oxygen adsorbed on +1%-strained Re(0001) with a subsurface Ru layer / PET-MAD (a learned potential) / oxygen adsorption energy (θ = 1/4 ML): -4.66 eV / oxygen adsorption energy for the coverage step from 1/4 to 1/2 ML: -4.62 eV / differential O chemisorption energy (1/2 → 1 ML): -3.89 eV / perpendicular O vibrational frequency at 1/4 ML: 528 cm⁻¹
O on Pb(111) under +6% strain / BEEF-vdW (Quantum ESPRESSO) / oxygen adsorption energy (θ = 1/4 ML): -1.57 eV / change in work function at a coverage of 1/4 monolayer: -0.073 eV / perpendicular O vibrational frequency at 1/4 ML: 91.2 cm⁻¹
O on Os(0001) under -2% strain / PET-MAD (a learned potential) / oxygen adsorption energy (θ = 1/4 ML): -3.26 eV / oxygen adsorption energy for the coverage step from 1/4 to 1/2 ML: -2.99 eV / differential O chemisorption energy (1/2 → 1 ML): -2.33 eV / perpendicular O vibrational frequency at 1/4 ML: 533 cm⁻¹
oxygen on +0.6%-strained W_ML/Ir/Pt(111) / PET-MAD (a learned potential) / oxygen adsorption energy (θ = 1/4 ML): -5.47 eV / oxygen adsorption energy for the coverage step from 1/4 to 1/2 ML: -5.54 eV / differential O chemisorption energy (1/2 → 1 ML): -5.00 eV / perpendicular O vibrational frequency at 1/4 ML: 529 cm⁻¹
O on Ni–Co–Ni(111) / BEEF-vdW (Quantum ESPRESSO) / oxygen adsorption energy (θ = 1/4 ML): -2.02 eV / oxygen adsorption energy for the coverage step from 1/4 to 1/2 ML: -1.04 eV / differential O chemisorption energy (1/2 → 1 ML): 0.529 eV / change in work function at a coverage of 1/4 monolayer: 0.97 eV / perpendicular O vibrational frequency at 1/4 ML: 482 cm⁻¹
O on the Ru(0001)-supported Tc monolayer with an interlayer of Co / the mean of r2SCAN and BEEF-vdW / oxygen adsorption energy (θ = 1/4 ML): -3.76 eV / oxygen adsorption energy for the coverage step from 1/4 to 1/2 ML: -3.44 eV / differential O chemisorption energy (1/2 → 1 ML): -3.01 eV / change in work function at a coverage of 1/4 monolayer: 0.15 eV / perpendicular O vibrational frequency at 1/4 ML: 509 cm⁻¹ / energy to exchange the top two layers with adsorbed oxygen: 0.12 eV per atom
O/Al(1 ML)/V(110) (ε = -4.5%) / PET-MAD (a learned potential) / oxygen adsorption energy (θ = 1/4 ML): -4.75 eV / oxygen adsorption energy for the coverage step from 1/4 to 1/2 ML: -4.67 eV / differential O chemisorption energy (1/2 → 1 ML): -4.94 eV / perpendicular O vibrational frequency at 1/4 ML: 405 cm⁻¹
oxygen on a monolayer of Tc on Re(0001) at +6% strain / PET-MAD (a learned potential) / oxygen adsorption energy (θ = 1/4 ML): -5.06 eV / oxygen adsorption energy for the coverage step from 1/4 to 1/2 ML: -4.62 eV / differential O chemisorption energy (1/2 → 1 ML): -4.06 eV / perpendicular O vibrational frequency at 1/4 ML: 497 cm⁻¹
oxygen on +8.3%-strained Re_ML/Pd/Pt(111) / PET-MAD (a learned potential) / oxygen adsorption energy (θ = 1/4 ML): -7.11 eV / oxygen adsorption energy for the coverage step from 1/4 to 1/2 ML: -4.75 eV / differential O chemisorption energy (1/2 → 1 ML): -3.59 eV / perpendicular O vibrational frequency at 1/4 ML: 502 cm⁻¹
O on Pt(111) under +3% strain / BEEF-vdW (VASP) / oxygen adsorption energy (θ = 1/4 ML): -1.28 eV / oxygen adsorption energy for the coverage step from 1/4 to 1/2 ML: -0.833 eV / change in work function at a coverage of 1/4 monolayer: 0.22 eV / perpendicular O vibrational frequency at 1/4 ML: 390 cm⁻¹
oxygen on Nb(110) at +7.5% strain / r2SCAN (VASP) / oxygen adsorption energy (θ = 1/4 ML): -5.60 eV / change in work function at a coverage of 1/4 monolayer: -0.26 eV
oxygen on Ag(111) at -4% strain / BEEF-vdW (Quantum ESPRESSO, free layers: 2, k points: 12, layers: 4) / oxygen adsorption energy (θ = 1/4 ML): -0.0897 eV / change in work function at a coverage of 1/4 monolayer: 1.71 eV